Calculated properties

Crystal  Case  Theory  Remark  Result
bare, distorted (100) surface of cubic TaN  surface Ta atom (bonded to 4 N, and to O of the adsorbate; level with the adsorbate-free surface's top heavy atom) beside reacted O3 (split into 3 × O (on Ta)), coverage 0.65 per nm²  PBEsol ΔSCF on r2SCAN+rVV10 geometries  its lab check passed, but had no case like this; the thin slab distorts; the surface is metastable, as it has a lower form; the slab is probably too thin, so it may be 0.4 eV off; other products may be lower  ΔBE(Ta 4f7/2) vs. the substrate peak 0.21 eV
O-covered Mo(110) (0.50 ML, threefold sites, 2×1)  Ta atom (in C8H24N4Ta; bonded to 4 N, and to 2 O of the surface) of reacted Ta(NMe2)5 (split into C8H24N4Ta (on Mo and O) and C2H6N (on Mo)), coverage 0.89 per nm²  RPBE ΔSCF on r2SCAN+rVV10 geometries  not checked against measurements; other products may be lower; less sure for a transition metal in a compound  core-level Ta 4f7/2 binding-energy shift (relative to Ta bonded to 5 N in gaseous Ta(NMe2)5, after adding the adsorbate-free surface's work function) 0.83 eV
Si(100)-(2×1) with the dangling bond of every dimer atom saturated by one H  Ta atom (bonded to 5 F and H) of intact adsorbed TaF5, coverage 0.85 per nm²  HSE06 ΔSCF on r2SCAN+rVV10 geometries  not checked against measurements; less sure, as electrons probably drifted into a level that the hole pulls down; less sure for a transition metal in a compound  tantalum 4f7/2 core-electron binding energy shift (ΔCEBE) from Ta bonded to 5 F in gaseous TaF₅ -2.86 eV
amorphous SiO2 with 4.1 OH per nm²  Ta atom (in Cl2Ta; bonded to 2 Cl, and to 3 O of the surface) of the adsorbed product of the step O-H* + (O)2TaCl3* → (O)3TaCl2* + HCl (earlier: TaCl5 binds at O-H and loses Cl as HCl, then the grafted group loses Cl as HCl to another O-H), coverage 0.69 per nm²  PBEsol ΔSCF on r2SCAN+rVV10 geometries  not checked against measurements; one small patch, and a learned potential made the glass; the surface is metastable, as it has a lower form; the product may have lower forms; less sure for a transition metal in a compound  tantalum 4f7/2 core-electron binding energy shift (ΔCEBE) from Ta bonded to 5 Cl in gaseous TaCl₅ -0.62 eV
bare Ir(111)  Ta atom (bonded to 5 Cl, and to 3 Ir of the surface) of intact adsorbed TaCl5, coverage 0.98 per nm²  r2SCAN ΔSCF on r2SCAN+rVV10 geometries  not checked against measurements; less sure for a transition metal in a compound  Ta 4f7/2 BE shift from Ta with 5 bonded Cl neighbors in TaCl₅ vapor (WF of the adsorbate-free surface added) -3.83 eV; initial-state Ta 4f7/2 CLS vs Ta bonded to 5 Cl in TaCl₅(g), after adding Φ of the adsorbate-free surface -0.80 eV; screening contribution to the Ta 4f7/2 binding energy shift with respect to Ta bound to 5 Cl in gaseous TaCl₅, with the work function of the adsorbate-free surface added -3.03 eV
Ru(0001), with a quarter layer of O in hcp hollows (2×2)  Ta atom (bonded to 5 Cl, and to O of the surface) of intact adsorbed TaCl5, coverage 0.99 per nm²  RPBE ΔSCF on r2SCAN+rVV10 geometries  not checked against measurements; less sure for a transition metal in a compound  Ta 4f7/2 BE shift from Ta with 5 bonded Cl neighbors in TaCl₅ vapor (WF of the adsorbate-free surface added) -3.80 eV
clean α-Al₂O₃(0001) surface  Ta atom (bonded to 5 Cl, and to 3 O of the surface) of intact adsorbed TaCl5, coverage 0.73 per nm²  HSE06 ΔSCF on r2SCAN+rVV10 geometries  not checked against measurements; less sure, as electrons probably drifted into a level that the hole pulls down; less sure for a transition metal in a compound  tantalum 4f7/2 core-electron binding energy shift (ΔCEBE) from Ta bonded to 5 Cl in gaseous TaCl₅ -1.36 eV